DFT results

Crystal & Space group & System & Method & Electron affinity χ [eV] \\
\hline
MgHg2Te3 & Cmc21 & (010) surface, ending in MgHg2Te3 over MgHg2Te3, from the bulk band edges & r2SCAN+rVV10 & 4.67 \\